| Formula | Case | Functional | Remark | Isotropic component of the germanium-73 hyperfine tensor [MHz] | ⁷³Ge axial hyperfine parameter b (defined by A∥ = a + 2b) [MHz] |
|---|---|---|---|---|---|
| diamond-cubic Ge | In-N pair (In_Ge–N_Ge), at the measured lattice, charge -1, spin 1/2, about C3v symmetry, nucleus: Ge with 4 Ge at 2.45 to 2.46 Å, 8.27 Å from the atom with the most spin, mean of 6 alike | PBEsol on HSE06 geometries | the cell is far too small for this state; sensitive to the k-mesh; the isotropic part lacks core polarization | -13.8 | -0.24 |